At the r2SCAN level, ReAl12 (Im-3) shows a unscreened plasma energy of free electrons of 4.05 eV, a lowest plasmon of 17.36 eV, a plasmonic quality −ε1/ε2 at 633 nm of 0.29, a sunlight absorbed by an opaque piece of 30 %, a daylight through a 10 nm film of 9 % and a mean interband ε2 from 800 to 2500 nm of 67.
According to r²SCAN+rVV10 shifted to the HSE06 gap, Rb3TiBr7 (Cm) has a refractive index at long wavelengths of 1.91, an electronic permittivity of 3.66, a refractive index at 589 nm of 2.10, a birefringence at long wavelengths of 0.052, a birefringence at 589 nm of 0.122 and an onset of direct absorption at 1 per μm of 2.62 eV.